{"formula": "orthorhombic Y₂O₅C", "sg": "Cmcm", "case": "ion: Cu, by: interstitial, directions: 1", "xc": "a search for hops corrected in HSE06 (with a learned potential, which alone relaxed some or all structures)", "Em (Cu_i, lowest-barrier path, HSE06) [eV]": 0.84}
{"formula": "trigonal V₃B₂O₆", "sg": "P3̄1c", "xc": "HSE06 (on a learned potential's structures, which DFT didn't relax again where its forces were small, with any size correction from that potential's own relaxations, and in HSE06's lattice)", "Em (Cu_i, lowest-barrier path, HSE06) [eV]": 1.56}
{"formula": "rhombohedral HgY₃Na₃O₇", "sg": "R3", "case": "ion: Cu, by: interstitial, directions: 1", "xc": "HSE06 (on a learned potential's structures, which DFT didn't relax again where its forces were small, with any size correction from that potential's own relaxations, and in HSE06's lattice)", "remark": "here with no correction for the supercell's size", "Em (Cu_i, lowest-barrier path, HSE06) [eV]": 1.12}
{"formula": "tetragonal Co₂CaO₄", "sg": "I4₁/a", "xc": "a search for hops corrected in HSE06 (with a learned potential, which alone relaxed some or all structures)", "remark": "here with no correction for the supercell's size", "Em (Cu_i, lowest-barrier path, HSE06) [eV]": 0.56}
{"formula": "tetragonal Nd₃Si₆N₁₁", "sg": "P4bm", "case": "ion: Cu, by: interstitial, directions: 1", "xc": "a search for hops corrected in HSE06 (with a learned potential, which alone relaxed some or all structures)", "Em (Cu_i, lowest-barrier path, HSE06) [eV]": 3.55}
{"formula": "cubic Mn₃As₂O₈", "sg": "P4₃32", "case": "ion: Cu, by: interstitial, directions: 1", "xc": "HSE06 (on a learned potential's structures, which DFT didn't relax again where its forces were small, with any size correction from that potential's own relaxations, and in HSE06's lattice)", "remark": "here with no correction for the supercell's size", "Em (Cu_i, lowest-barrier path, HSE06) [eV]": 0.77}
{"formula": "orthorhombic Mg₆GeO₈", "sg": "Cmcm", "case": "ion: Cu, by: interstitial, directions: 1", "xc": "HSE06 (on a learned potential's structures, which DFT didn't relax again where its forces were small, with any size correction from that potential's own relaxations, and in HSE06's lattice)", "Em (Cu_i, lowest-barrier path, HSE06) [eV]": 4.79}
{"formula": "LaBiAl2O6", "sg": "Imm2", "xc": "HSE06 (on a learned potential's structures, which DFT didn't relax again where its forces were small, with any size correction from that potential's own relaxations, and in HSE06's lattice)", "remark": "here with no correction for the supercell's size", "Em (Cu_i, lowest-barrier path, HSE06) [eV]": 2.15}
{"formula": "orthorhombic Cs₃RbSO₄Te", "sg": "Pmc2₁", "case": "ion: Cu, by: interstitial, directions: 1", "xc": "HSE06 (on a learned potential's structures, which DFT didn't relax again where its forces were small, with any size correction from that potential's own relaxations, and in HSE06's lattice)", "Em (Cu_i, lowest-barrier path, HSE06) [eV]": 1.15}
{"formula": "pyrochlore Ru₂Dy₂O₇", "case": "ion: Cu, by: interstitial, directions: 1", "xc": "a search for hops corrected in HSE06 (with a learned potential, which alone relaxed some or all structures)", "Em (Cu_i, lowest-barrier path, HSE06) [eV]": 2.15}
{"formula": "cubic Th3P4-type Ti₃N₄", "case": "ion: Cu, by: interstitial, directions: 1", "xc": "HSE06 (on a learned potential's structures, which DFT didn't relax again where its forces were small, with any size correction from that potential's own relaxations, and in HSE06's lattice)", "remark": "here with no correction for the supercell's size", "Em (Cu_i, lowest-barrier path, HSE06) [eV]": 0.89}
{"formula": "Dy2Pt2O7", "sg": "P21", "xc": "a search for hops corrected in HSE06 (with a learned potential, which alone relaxed some or all structures)", "remark": "here with no correction for the supercell's size", "Em (Cu_i, lowest-barrier path, HSE06) [eV]": 0.54}
{"formula": "Mg10Ni3O16", "sg": "Pmmn", "xc": "HSE06 (on a learned potential's structures, which DFT didn't relax again where its forces were small, with any size correction from that potential's own relaxations, and in HSE06's lattice)", "remark": "here with no correction for the supercell's size", "Em (Cu_i, lowest-barrier path, HSE06) [eV]": 0.76}
{"formula": "triclinic MoMgO₃", "sg": "P1̄", "case": "ion: Cu, by: interstitial, directions: 1", "xc": "a search for hops corrected in HSE06 (with a learned potential, which alone relaxed some or all structures)", "remark": "here with no correction for the supercell's size", "Em (Cu_i, lowest-barrier path, HSE06) [eV]": 0.69}
{"formula": "orthorhombic Mg₃As₂O₈", "sg": "Cmce", "case": "ion: Cu, by: interstitial, directions: 1", "xc": "HSE06 (on a learned potential's structures, which DFT didn't relax again where its forces were small, with any size correction from that potential's own relaxations, and in HSE06's lattice)", "Em (Cu_i, lowest-barrier path, HSE06) [eV]": 1.09}
{"formula": "pyrochlore Gd₂Ge₂O₇", "case": "ion: Cu, by: interstitial, directions: 1", "xc": "a search for hops corrected in HSE06 (with a learned potential, which alone relaxed some or all structures)", "remark": "here with no correction for the supercell's size", "Em (Cu_i, lowest-barrier path, HSE06) [eV]": 1.84}
{"formula": "orthorhombic TiSi₂O₆", "sg": "Pbcn", "case": "ion: Cu, by: interstitial, directions: 1", "xc": "a search for hops corrected in HSE06 (with a learned potential, which alone relaxed some or all structures)", "Em (Cu_i, lowest-barrier path, HSE06) [eV]": 1.71}
{"formula": "pyrochlore Dy₂Ge₂O₇", "case": "ion: Cu, by: interstitial, directions: 1", "xc": "a search for hops corrected in HSE06 (with a learned potential, which alone relaxed some or all structures)", "Em (Cu_i, lowest-barrier path, HSE06) [eV]": 2.04}
{"formula": "orthorhombic Co₂BeO₄", "sg": "Pnma", "case": "ion: Cu, by: interstitial, directions: 1", "xc": "a search for hops corrected in HSE06 (with a learned potential, which alone relaxed some or all structures)", "Em (Cu_i, lowest-barrier path, HSE06) [eV]": 1.67}
{"formula": "hexagonal perovskite Ta₄Ba₅O₁₅", "case": "ion: Cu, by: interstitial, directions: 1", "xc": "HSE06 (on a learned potential's structures, which DFT didn't relax again where its forces were small, with any size correction from that potential's own relaxations, and in HSE06's lattice)", "Em (Cu_i, lowest-barrier path, HSE06) [eV]": 1.51}
{"formula": "Sc4Hf3O12", "sg": "R3", "case": "ion: Cu, by: interstitial, directions: 1", "xc": "HSE06 (on a learned potential's structures, which DFT didn't relax again where its forces were small, with any size correction from that potential's own relaxations, and in HSE06's lattice)", "Em (Cu_i, lowest-barrier path, HSE06) [eV]": 1.47}
{"formula": "Hf2TaO5N", "sg": "P21/c", "case": "ion: Cu, by: interstitial, directions: 1", "xc": "HSE06 (on a learned potential's structures, which DFT didn't relax again where its forces were small, with any size correction from that potential's own relaxations, and in HSE06's lattice)", "Em (Cu_i, lowest-barrier path, HSE06) [eV]": 2.43}
{"formula": "Ba6Ti3Te2O18", "sg": "Imm2", "case": "ion: Cu, by: interstitial, directions: 1", "xc": "a search for hops corrected in HSE06 (with a learned potential, which alone relaxed some or all structures)", "Em (Cu_i, lowest-barrier path, HSE06) [eV]": 3.26}
{"formula": "rhombohedral GaMg₂BiO₆", "sg": "R3", "case": "ion: Cu, by: interstitial, directions: 1", "xc": "HSE06 (on a learned potential's structures, which DFT didn't relax again where its forces were small, with any size correction from that potential's own relaxations, and in HSE06's lattice)", "Em (Cu_i, lowest-barrier path, HSE06) [eV]": 1.39}
{"formula": "Ca6SnO8", "sg": "Cmmm", "xc": "HSE06 (on a learned potential's structures, which DFT didn't relax again where its forces were small, with any size correction from that potential's own relaxations, and in HSE06's lattice)", "Em (Cu_i, lowest-barrier path, HSE06) [eV]": 3.78}
{"formula": "orthorhombic La₂RaO₄", "sg": "Pnma", "case": "ion: Cu, by: interstitial, directions: 1", "xc": "a search for hops corrected in HSE06 (with a learned potential, which alone relaxed some or all structures)", "Em (Cu_i, lowest-barrier path, HSE06) [eV]": 1.17}
{"formula": "orthorhombic SnGa₂O₄", "sg": "Ama2", "xc": "HSE06 (on a learned potential's structures, which DFT didn't relax again where its forces were small, with any size correction from that potential's own relaxations, and in HSE06's lattice)", "Em (Cu_i, lowest-barrier path, HSE06) [eV]": 0.68}
{"formula": "vaterite-type YBO₃", "sg": "C2/c", "case": "ion: Cu, by: interstitial, directions: 1", "xc": "a search for hops corrected in HSE06 (with a learned potential, which alone relaxed some or all structures)", "Em (Cu_i, lowest-barrier path, HSE06) [eV]": 1.35}
{"formula": "monoclinic LuP₂O₂N₃", "sg": "P2₁/c", "case": "ion: Cu, by: interstitial, directions: 1", "xc": "a search for hops corrected in HSE06 (with a learned potential, which alone relaxed some or all structures)", "Em (Cu_i, lowest-barrier path, HSE06) [eV]": 3.60}
{"formula": "orthorhombic Rb₄SO₄Te", "sg": "Pmc2₁", "case": "ion: Cu, by: interstitial, directions: 1", "xc": "HSE06 (on a learned potential's structures, which DFT didn't relax again where its forces were small, with any size correction from that potential's own relaxations, and in HSE06's lattice)", "Em (Cu_i, lowest-barrier path, HSE06) [eV]": 1.11}
{"formula": "LuSiBO5", "sg": "P21/c", "case": "ion: Cu, by: interstitial, directions: 1", "xc": "a search for hops corrected in HSE06 (with a learned potential, which alone relaxed some or all structures)", "Em (Cu_i, lowest-barrier path, HSE06) [eV]": 3.74}
{"formula": "β-Bi₂O₃", "case": "ion: Cu, by: interstitial, directions: 1", "xc": "a search for hops corrected in HSE06 (with a learned potential, which alone relaxed some or all structures)", "Em (Cu_i, lowest-barrier path, HSE06) [eV]": 0.47}